Simulation summary

Compound & Symmetry & Case & Method & Mean distance to the nearest neighbour [Å] & Distance between the film's outermost nuclei [Å] & Shortest distance between two atoms [Å] \\
\hline
HfZrNb2Sn2 & I4mm & (100) surface, 8.0 Å film & r2SCAN & 2.869 & 6.881 & 2.739 \\